First-principles data

| compound | symmetry | case | functional | remark | result |
|---|---|---|---|---|---|
| NbC | Fm-3m | O trapped at a vacancy of C, O next to 6 Nb | DFT-r2SCAN | not checked against measurements | binding energy of interstitial O to the vacancy (positive if they attract, without zero-point energy) 4.55 eV; binding energy of interstitial O to the vacancy (positive if they attract, with zero-point energy) 4.55 eV |
| reaction N2* → 2 N* on Al-terminated D023-ZrAl3(110) | - | - | RPBE//rev-vdW-DF2 | - | activation barrier from the adsorbed reactant 0.32 eV; energy of the transition state relative to the gas-phase reactant 0.39 eV |
| amorphous In-Ga-Zn-O (In:Ga:Zn = 2:3:1) | - | In atom (bonded to 5 O and 1 H; to 6 O without the defect; 2.03 Å from the defect) at an O vacancy holding two H (charge 0; as two H on metals; the missing O was bonded to 1 In, 2 Ga and 1 Zn; nearest metals Ga at 2.0 Å, Ga at 2.2 Å, In at 2.3 Å, Zn at 2.8 Å and Ga at 3.4 Å) | HSE06 on r²SCAN geometries | such values missed their lab check, which had only other elements; a learned potential made the glass | quadrupole coupling C_Q of ¹¹⁵In 269 MHz |
| loss of one H atom from adsorbed CH$_{2}$CNH to the Al/Ru-terminated RuAl(110) surface, leaving CH$_{2}$CN* and H* | - | - | optB88-vdW//rev-vdW-DF2 | not checked against measurements | reaction energy (each species adsorbed separately) 0.00 eV |
| amorphous Ga-Zn oxide (Ga:Zn = 5:1) | - | Ga atom (neighbours O at 1.85, 1.86 and 1.89 Å; H at 2.10 Å; nearest metal Ga at 2.70 Å; 1.72 Å from the defect) with the most spin in its sphere at an O vacancy holding one H (charge 0; as H on metal; the missing O was bonded to 3 Ga; nearest metals Ga at 1.6 Å, Ga at 1.7 Å, Ga at 2.3 Å, Ga at 3.3 Å and Ga at 3.4 Å) | HSE06 on r²SCAN geometries | a learned potential made the glass; this form is never the stable one in HSE06 | net s spin on the atom (in its PAW sphere) 0.132 electrons; net p spin on the atom (in its PAW sphere) 0.103 electrons; net d spin on the atom (in its PAW sphere) 0.006 electrons |
| rhombohedral YOF | R-3m | Si on F's site | DD-RSH-CAM | this charge state isn't settled | displacement of the Si atom from the lattice site (charge -1) 2.01 Å; displacement of the Si atom from the lattice site (charge -2) 0.76 Å; displacement of the Si atom from the lattice site (charge -3) 0.76 Å |
| N at the Σ3 (111)[1-10] symmetric tilt grain boundary in bcc W | - | interstitial, 1.44 solute atoms per nm² | PBEsol + Landauer transport | the same calculation in r2SCAN missed its lab check on pure metals' clean boundaries; may not be converged | specific resistance added to the clean boundary's -0.14 fΩ m²; specific resistance 1.27 fΩ m²; mean electron reflection probability 54.2 %; Landauer conductance per area 0.4252 ×10¹⁵ S/m² |
| Si interstitial defect near the interface between SiO$_{2}$ and the underlying Si$_{3}$N$_{4}$ | - | located 2.3 Å inside the amorphous Si$_{3}$N$_{4}$ layer from interface 1, coordinated by 2 N at charge +2 and by 1 N + 3 Si at charge -2 | DFT-HSE06 | one site in one model | net spin moment (charge state 0) 0.00 μB; length of the Si atom's shortest bond, to N (charge state 0) 1.794 Å; intrinsic atomic orbital (IAO) charge of the Si atom (charge state 0) 0.47 e |
| amorphous GaZnO_x (Ga/Zn = 1/5) | - | Zn atom (bonded to 4 O at 1.94 to 2.06 Å) (the higher in coupling of 2 such), pristine, quenched model 4 | LAK on r²SCAN geometries | such values missed their lab check; a learned potential made the glass; the sign means little, as η is near 1 | quadrupole coupling C_Q of ⁶⁷Zn 17.3 MHz |
| amorphous InGaO_x (In/Ga = 2/1) | - | O atom (bonded to 3 In and 1 Ga; 2.68 Å from the defect) at interstitial H (charge -1; as H on metal; nearest metals In at 1.8 Å, In at 1.8 Å, Ga at 3.0 Å, Ga at 3.1 Å and In at 3.3 Å) | LAK on r²SCAN geometries | such values missed their lab check; a learned potential made the glass; usually not the lowest form at this charge | quadrupole coupling C_Q of ¹⁷O -2.32 MHz |
| interstitial H near the interface of pseudomorphic In0.5Ga0.5P on GaAs(001) | - | 5.3 Å into the In0.5Ga0.5P from interface 1, bonded to 1 P at charge +1, bonded to 1 Ga at charge -1 | DFT-r2SCAN | one site in one model; shallow levels aren't counted; its depth differs with its charge | stable charge with the Fermi level at the VBM of GaAs 1 e; stable charge with the Fermi level at the CBM of GaAs -1 e |
| amorphous GaZnO_x (Ga/Zn = 1/2) | - | O atom (bonded to 1 Ga and 3 Zn; 3.40 Å from the defect) at an O vacancy (charge 0; the missing O was bonded to 1 Ga and 3 Zn; nearest metals Zn at 1.5 Å, Ga at 1.7 Å, Zn at 2.2 Å, Zn at 2.2 Å and Zn at 3.3 Å) | LAK on r²SCAN geometries | such values missed their lab check; a learned potential made the glass | quadrupole coupling C_Q of ¹⁷O 3.40 MHz |
| Hf$_{0.5}$Zr$_{0.5}$O$_{2}$(100) thin-film capacitor (tetragonal P42/nmc phase, Ru(0001) electrodes, short-circuited) | - | 8 cation planes thick, ordered alloy, clamped to the polar phase's lattice, pseudocubic indices, fourfold axis in the plane along the polar phase's long axis, hcp Ru strained to fit the film, abrupt single-domain model, at the narrower of its two interfaces | r²SCAN+rVV10 | not checked against measurements; the electrode is strained by up to 5.9%; the film reconstructed here | areal density of contacts from the film's Hf to the electrode's Ru 13.9 per nm²; shortest length of contacts from the film's Hf to the electrode's Ru 2.94 Å; mean length of contacts from the film's Hf to the electrode's Ru 3.37 Å |
| P vacancy near the interface between HfO$_{2}$ and In-terminated InP(001) | - | 2.0 Å into the InP from interface 2, the lower cation-terminated (001) face of InP against HfO2, at a site bonded to 4 In | TASK | one site in one model; the defect moves or rebonds away from this site; includes a wider rearrangement of the stack; not converged with the cell's size; the same calculation in HSE06 missed its lab check | effective correlation energy U (charge -2) -0.17 eV; effective correlation energy U (charge -3) 0.69 eV |
| free-standing ZrO$_{2}$ slab (parent phase: non-polar orthorhombic Pbcn, orientation: (100), cation layers: 6) | - | 1 adsorbed HF per face per 29 Å² surface unit cell, indices based on a 5.0 × 5.6 × 5.2 Å unit cell | one-shot HSE06 on r²SCAN+rVV10 orbitals and geometries | not checked against measurements; the Pbcn crystal isn't quite a minimum; the bare film is only metastable; sensitive to the arrangement of H | change in ionisation energy from the bare film (from the bulk band edge, mean of both faces) 0.57 eV |
| amorphous ZrO2 on amorphous Al2O3 | - | O vacancy (charge +2; 1.8 Å into the amorphous ZrO2 from the interface; nearest its centre are O at 2.0 Å, O at 2.2 Å and O at 2.3 Å) in a stack | PBEsol on HSE06 geometries | atoms' shifts narrowly missed their lab check; one small model of the interface; includes a wider rearrangement of the stack | initial-state O 1s binding-energy shift caused by the defect (one atom 2.0 Å from the defect's centre) 0.57 eV; initial-state O 1s binding-energy shift caused by the defect (one atom 2.2 Å from the defect's centre) 0.61 eV; initial-state O 1s binding-energy shift caused by the defect (one atom 2.3 Å from the defect's centre, the lower in value of 2 sorts there) 0.64 eV; initial-state O 1s binding-energy shift caused by the defect (one atom 2.3 Å from the defect's centre, the higher in value of 2 sorts there) 0.80 eV; initial-state Zr 3d binding-energy shift caused by the defect (one atom 2.3 Å from the defect's centre) 0.44 eV; initial-state Zr 3d binding-energy shift caused by the defect (one atom 2.4 Å from the defect's centre) 0.44 eV |
| near-interfacial O_i defect in an a-HfO$_{2}$/a-Al$_{2}$O$_{3}$ stack | - | 1.8 Å from interface 1 in a-HfO$_{2}$, coordinated by 2 Al and 1 O in the +2 charge state and by 4 Al in the -2 charge state | DFT-HSE06 | one site in one model; the defect moves or rebonds away from this site | net spin moment (charge state 0) 0.00 μB; length of the O atom's shortest bond, to Al (charge state 0) 1.770 Å; intrinsic atomic orbital (IAO) charge of the O atom (charge state 0) -0.85 e |
| BAs | F-43m | under a constant hydrostatic tension of 2 GPa, in tension along [111], other stresses relaxed, stress and strain counted from the hydrostatic state | DFT-PBEsol | - | true tensile stress (at 15% tensile strain) 27.0 GPa; true tensile stress (at 16.2% tensile strain) 26.7 GPa; true tensile stress (at 17.5% tensile strain) 25.5 GPa |
| the aqueous cleavage of the Si-N bond of Si(NHSiH3)2(OH)-NHSiH3 (a cluster model of silicon nitride) by H3PO4 with H3O⁺ | - | 3 further explicit waters, etchant at 1 mol/L, its parts already together, an alternative to the lowest path found, associative path | r²SCAN-D4/SMD//B3LYP-D4 | this method missed its lab check; ωB97M-V's Si-N barriers are far below those from measured etch rates | Gibbs energy barrier at 25 °C (largest rise from the reactants or any minimum reached first) 48.2 kJ/mol |
| single Al adatom on Ti(0001) with both in-plane lattice constants reduced by 1.5% | - | - | DFT-PBEsol | the program warned about an electronic state | distance to the nearest Ti atom (at its lowest site) 2.54 Å; height above the clean surface's outermost atom (at its lowest site) 1.97 Å; magnitude of its Hirshfeld spin moment (at its lowest site) 0.01 μB |
| Ga vacancy (V_Ga) near the Al$_{2}$O$_{3}$/Ga-terminated GaAs(001) interface | - | interface 1 (Al$_{2}$O$_{3}$ on the upper cation-terminated (001) face of GaAs), 0.8 Å into GaAs, bonded to 2 As + 2 O | DFT-r2SCAN | one site in one model; a metastable level in HSE06; includes a wider rearrangement of the stack; not converged with the cell's size; the same calculation in HSE06 missed its lab check | transition level above valence band of GaAs (+1/0) 0.37 eV |
| amorphous InGaZnO$_{4}$ generated with a cooling rate of 3 K/ps | - | metal with a share of the trapped electrons at interstitial H (charge -1; with two electrons trapped on metals) | HSE06 ΔSCF on r²SCAN geometries | not checked against measurements; a learned potential made the glass; without the cell's charged background, about 0.2 eV higher per unit of positive charge; most sites may ionize in a larger cell; some sites aren't minima in HSE06; most sites include a lasting rearrangement of the glass; most sites are probably less stable than at charge +1 | core-level In 3d binding-energy shift (relative to its element's mean in the defect-free film, mean over 33 sites where that is In) -0.58 eV; core-level In 3d binding-energy shift (relative to its element's mean in the defect-free film, lowest of 33 sites where that is In) -1.46 eV; core-level In 3d binding-energy shift (relative to its element's mean in the defect-free film, highest of 33 sites where that is In) -0.08 eV; core-level In 3d binding-energy shift (relative to its element's mean in the defect-free film, mean over the 8 sites where it's bonded to 3 O) -0.66 eV; core-level In 3d binding-energy shift (relative to its element's mean in the defect-free film, mean over the 18 sites where it's bonded to 4 O) -0.50 eV; core-level In 3d binding-energy shift (relative to its element's mean in the defect-free film, mean over the 7 sites where it's bonded to 5 O) -0.71 eV |
| bare, unpassivated (0001) surface of the α polymorph of Al$_{2}$O$_{3}$ | - | Cl atom (bonded to Nb; Cl-Nb 2.44 Å) of intact adsorbed NbCl5, adsorption density 0.73 nm⁻² | r²SCAN ΔSCF on r²SCAN+rVV10 geometries | not checked against measurements; at best metastable, as a reacted form is lower; less sure, as electrons probably drifted into a level that the hole pulls down | core-level Cl 2p3/2 binding-energy shift (relative to Cl bonded to Nb in gaseous NbCl5, a mean over 5 such atoms) -3.02 eV; final-state (screening) part of the Cl 2p3/2 shift (relative to Cl bonded to Nb in gaseous NbCl5, a mean over 5 such atoms) -1.05 eV |
| rocksalt MgO with 2 Zr_Mg and 2 V_Mg per 16 f.u. | - | most stable of the configurations tested, unstressed C2/m structure | r²SCAN+rVV10 | not checked against measurements | share of O in the valence band edge 0.96; share of Zr in the conduction band edge 0.75; share of O in the conduction band edge 0.23 |
| post-reaction complex for the gas-phase ligand metathesis SiH$_{2}$I$_{2}$ + Al(C$_{2}$H$_{5}$)$_{3}$ → SiH$_{2}$ICH$_{2}$CH$_{3}$ + Al(C$_{2}$H$_{5}$)$_{2}$I | - | S = 0 | PW6B95-D3(BJ)//ωB97X-D3(BJ) | not checked against measurements | enthalpy at 298 K relative to the separated reactants -153.7 kJ/mol |
| deprotonation of [Co(C$_{5}$H$_{7}$O$_{2}$)(H$_{2}$O)$_{4}$]²⁺ in water to give [Co(C$_{5}$H$_{7}$O$_{2}$)(OH)(H$_{2}$O)$_{3}$]⁺ and H⁺ | - | ligand, in any protonation state: acetylacetonate | r²SCAN-D4/SMD//B3LYP-D4 with 12 explicit outer waters | the same calculation in ωB97M-V/SMD missed its lab check; the method's mean absolute error on like measurements is 2.6 log units | pKa at 25 °C 4.8 |
| amorphous In-Ga-Zn-O (In:Ga:Zn = 3:2:1) | - | O atom (bonded to 2 In and 2 Ga; to 2 In and 1 Ga without the defect; 2.50 Å from the defect) at an O vacancy holding one H (charge -1; as H on metal; the missing O was bonded to 1 In, 1 Ga and 1 Zn; nearest metals In at 1.9 Å, Ga at 2.0 Å, Zn at 2.4 Å, In at 2.5 Å and Ga at 3.0 Å) | DFT-r2SCAN | not checked against measurements; a learned potential made the glass; it may ionize in a larger cell; metals trap two of the electrons, and in HSE06 such forms are almost never as stable as charge +1; includes a lasting rearrangement of the glass; without the cell's charged background, about 0.2 eV higher per unit of positive charge; with the core hole its sign may differ | initial-state O 1s binding-energy shift (relative to its element's mean in the defect-free film) 0.36 eV; initial-state O 1s binding-energy shift (relative to the same atom without the defect) 0.55 eV |
| a free-standing (111) film of 5 cation layers cut from cubic (fluorite, Fm-3m) CeO2 | - | with 3 HCl taken up on each face per 51 Å² cell | r²SCAN+rVV10 | not checked against measurements | mean bond length of H2O bound to 1 cation (at the surface) 2.52 Å; mean Bader charge of H2O bound to 1 cation (at the surface) 0.01 e |
| amorphous In-Ga-Zn-O (In:Ga:Zn = 1:2:1) | - | O atom (bonded to 4 In; 2.75 Å from the defect) at an O vacancy holding two H (charge +2; as one H on metal and a hydroxyl; the missing O was bonded to 2 In, 1 Ga and 1 Zn; nearest metals Zn at 2.0 Å, In at 2.2 Å, In at 2.3 Å, Ga at 2.5 Å and In at 3.4 Å) | DFT-r2SCAN | such values missed their lab check; a learned potential made the glass | quadrupole coupling C_Q of ¹⁷O -2.46 MHz; field-gradient asymmetry η 0.61 |
| Ti2CN | I41/amd | added Ag atom, an ordered alloy, having taken the site of one C, which it pushed off | DFT-r2SCAN | - | Bader charge of Ag -0.59 e; magnetic moment of Ag 0 μB; relaxation volume 25.1 Å³; shortest Ag-C distance 2.24 Å; shortest Ag-Ti distance 2.39 Å |
| β-Ga2O3 | C2/m | Hf on Ga's site next to Zn on Ga's site, charge +1, spin 1/2, on the Ga site with 4 O at a mean 1.84 Å and the Ga site with 6 O at a mean 2.00 Å, about C1 symmetry, nucleus: Ga with 4 O at 1.82 to 1.87 Å, 3.19 Å from the atom with the most spin | PBEsol on HSE06 geometries | the sign means little, as η is near 1 | quadrupole coupling eQVzz/h of ⁶⁹Ga 18.6 MHz |
| zinc blende GaP | No. 216 | Mg–vacancy defect pair (Mg$_{\mathrm{Ga}}$–V$_{\mathrm{P}}$), lowest-energy configuration for each charge state | DFT-HSE06 | not checked against measurements | change in formation energy at a hydrostatic volume change of -1.5% (charge -2, Fermi level at the valence band top) -130 meV; change in formation energy at a hydrostatic volume change of +1.5% (charge -2, Fermi level at the valence band top) 108 meV; change in formation energy at -2% biaxial strain in the (001) plane in the most favourable orientation (charge -2, Fermi level at the valence band top) -709 meV; change in formation energy at +2% biaxial strain in the (001) plane in the most favourable orientation (charge -2, Fermi level at the valence band top) -277 meV; change in formation energy at -1% strain under uniaxial stress along [110] in the most favourable orientation (charge -2, Fermi level at the valence band top) -273 meV; change in formation energy at +1% strain under uniaxial stress along [110] in the most favourable orientation (charge -2, Fermi level at the valence band top) -100 meV |